{"formula": "InGaZnO4", "sg": "P2/m", "case": "Fe on Ga's site, Ga and Zn ordered in rows, charge +1, spin 2, about Cs symmetry, nucleus: Fe with 5 O at 1.81 to 1.98 Å, part of the defect and with the most spin", "xc": "hybrid DFT (HSE06)", "remark": "transition-metal guests' couplings missed their lab check; the orbital term is left out, and may be large", "isotropic ⁵⁷Fe hyperfine coupling a [MHz]": -17.0, "axial ⁵⁷Fe hyperfine coupling b (A∥ = a + 2b) [MHz]": -3.57}
{"formula": "rutile SnO2", "sg": "P42/mnm, #136", "case": "substitutional iron on the tin site (Fe_Sn), charge 0, spin 2, about D2h symmetry, nucleus: Fe with 6 O at 1.91 to 2.06 Å, part of the defect and with the most spin", "xc": "PBEsol on HSE06 geometries", "remark": "transition-metal guests' couplings missed their lab check; the orbital term is left out, and may be large", "isotropic ⁵⁷Fe hyperfine coupling a [MHz]": -14.2, "axial ⁵⁷Fe hyperfine coupling b (A∥ = a + 2b) [MHz]": 3.11}
{"formula": "corundum (Al2O3)", "case": "interstitial iron (Fe_i), charge +3, spin 1/2, about Ci symmetry, nucleus: Fe with 6 O at 1.88 to 1.89 Å and 2 Al at 2.27 Å, part of the defect and with the most spin", "xc": "r²SCAN on HSE06 geometries", "remark": "transition-metal guests' couplings missed their lab check; the orbital term is left out, and may be large", "isotropic ⁵⁷Fe hyperfine coupling a [MHz]": -12.0, "axial ⁵⁷Fe hyperfine coupling b (A∥ = a + 2b) [MHz]": 12.8}
{"formula": "α-quartz SiO2", "sg": "P3221, #154", "case": "interstitial iron (Fe_i), charge +1, spin 3/2, about C2 symmetry, nucleus: Fe with 4 O at 2.11 Å, part of the defect and with the most spin", "xc": "DD-PBE0 on HSE06 geometries", "remark": "transition-metal guests' couplings missed their lab check; the orbital term is left out, and may be large", "isotropic ⁵⁷Fe hyperfine coupling a [MHz]": -36.0, "axial ⁵⁷Fe hyperfine coupling b (A∥ = a + 2b) [MHz]": -1.41}
{"formula": "anatase TiO2", "case": "substitutional iron on the titanium site (Fe_Ti), charge 0, spin 2, about D2d symmetry, nucleus: Fe with 6 O at 1.83 to 1.98 Å, part of the defect and with the most spin", "xc": "PBEsol on HSE06 geometries", "remark": "transition-metal guests' couplings missed their lab check; the orbital term is left out, and may be large", "isotropic ⁵⁷Fe hyperfine coupling a [MHz]": -15.5, "axial ⁵⁷Fe hyperfine coupling b (A∥ = a + 2b) [MHz]": -4.03}
{"formula": "β-Si3N4", "sg": "P63/m, #176", "case": "interstitial iron (Fe_i), charge 0, spin 1, about S6 symmetry, nucleus: Fe with 6 N at 2.47 to 2.48 Å and 6 Si at 2.77 Å, part of the defect and with the most spin", "xc": "DD-PBE0 on HSE06 geometries", "remark": "transition-metal guests' couplings missed their lab check; the orbital term is left out, and may be large", "isotropic ⁵⁷Fe hyperfine coupling a [MHz]": -83.5, "axial ⁵⁷Fe hyperfine coupling b (A∥ = a + 2b) [MHz]": -1.26}
{"formula": "GaN", "case": "gallium monovacancy paired with substitutional iron on the gallium site (V_Ga–Fe_Ga), charge -2, spin 3, about C1 symmetry, nucleus: Fe with 4 N at 1.84 to 2.00 Å, part of the defect and with the most spin", "xc": "hybrid DFT (HSE06)", "remark": "transition-metal guests' couplings missed their lab check; the orbital term is left out, and may be large", "isotropic ⁵⁷Fe hyperfine coupling a [MHz]": -11.4, "axial ⁵⁷Fe hyperfine coupling b (A∥ = a + 2b) [MHz]": -0.40}
{"formula": "diamond cubic Si", "sg": "Fd-3m", "case": "B on Si's site next to interstitial Fe, charge +1, spin 2, about Cs symmetry, nucleus: Fe with 1 B at 2.17 Å and 9 Si at 2.44 to 2.87 Å, part of the defect and with the most spin", "xc": "DD-PBE0 on HSE06 geometries", "remark": "transition-metal guests' couplings missed their lab check; the orbital term is left out, and may be large", "isotropic ⁵⁷Fe hyperfine coupling a [MHz]": -10.4, "axial ⁵⁷Fe hyperfine coupling b (A∥ = a + 2b) [MHz]": 1.76}
{"formula": "beta-Ga2O3", "sg": "C2/m", "case": "Fe on Ga's site next to interstitial H, charge +1, spin 5/2, on the Ga site with 6 O at a mean 2.00 Å, about Cs symmetry, nucleus: Fe with 6 O at 1.92 to 2.16 Å, part of the defect and with the most spin", "xc": "DD-PBE0 on HSE06 geometries", "remark": "transition-metal guests' couplings missed their lab check; the orbital term is left out, and may be large", "isotropic ⁵⁷Fe hyperfine coupling a [MHz]": -20.4, "axial ⁵⁷Fe hyperfine coupling b (A∥ = a + 2b) [MHz]": -0.13}
{"formula": "monoclinic HfO2", "sg": "P21/c", "case": "interstitial Fe, charge -1, spin 1/2, about C1 symmetry, nucleus: Fe with 4 O at 1.95 to 2.20 Å and 5 Hf at 2.55 to 2.74 Å, part of the defect and with the most spin", "xc": "PBEsol on HSE06 geometries", "remark": "transition-metal guests' couplings missed their lab check; the orbital term is left out, and may be large", "isotropic ⁵⁷Fe hyperfine coupling a [MHz]": 1.03, "axial ⁵⁷Fe hyperfine coupling b (A∥ = a + 2b) [MHz]": -13.5}
{"formula": "sinoite (Si2N2O)", "case": "substitutional iron on the silicon site (Fe_Si), charge 0, spin 2, about C1 symmetry, nucleus: Fe with 1 O at 1.77 Å and 3 N at 1.81 to 1.88 Å, part of the defect and with the most spin", "xc": "PBEsol on HSE06 geometries", "remark": "transition-metal guests' couplings missed their lab check; the orbital term is left out, and may be large", "isotropic ⁵⁷Fe hyperfine coupling a [MHz]": -11.7, "axial ⁵⁷Fe hyperfine coupling b (A∥ = a + 2b) [MHz]": 2.74}
{"formula": "zinc-blende SiGe", "sg": "F-43m, #216", "case": "interstitial iron (Fe_i), an ordered alloy, charge 0, spin 1, about Td symmetry, nucleus: Fe with 4 Si at 2.41 to 2.42 Å and 6 Ge at 2.80 to 2.81 Å, part of the defect and with the most spin", "xc": "PBEsol on HSE06 geometries", "remark": "transition-metal guests' couplings missed their lab check; the orbital term is left out, and may be large", "isotropic ⁵⁷Fe hyperfine coupling a [MHz]": -14.9, "axial ⁵⁷Fe hyperfine coupling b (A∥ = a + 2b) [MHz]": 0.00}
{"formula": "bixbyite In2O3", "sg": "Ia-3", "case": "Fe on In's site, charge +2, spin 3/2, on the In site with 6 O at a mean 2.18 Å, about S6 symmetry, nucleus: Fe with 6 O at 1.91 Å, part of the defect and with the most spin", "xc": "r²SCAN on HSE06 geometries", "remark": "transition-metal guests' couplings missed their lab check; the orbital term is left out, and may be large", "isotropic ⁵⁷Fe hyperfine coupling a [MHz]": -11.9, "axial ⁵⁷Fe hyperfine coupling b (A∥ = a + 2b) [MHz]": 0.46}
{"formula": "4H-SiC", "case": "substitutional iron on the silicon site (Fe_Si), 4H polytype, charge -1, spin 5/2, on the hexagonal site of Si, about C3v symmetry, nucleus: Fe with 4 C at 2.00 to 2.01 Å, part of the defect and with the most spin", "xc": "r²SCAN on HSE06 geometries", "remark": "transition-metal guests' couplings missed their lab check; the orbital term is left out, and may be large", "isotropic ⁵⁷Fe hyperfine coupling a [MHz]": -6.12, "axial ⁵⁷Fe hyperfine coupling b (A∥ = a + 2b) [MHz]": 0.00}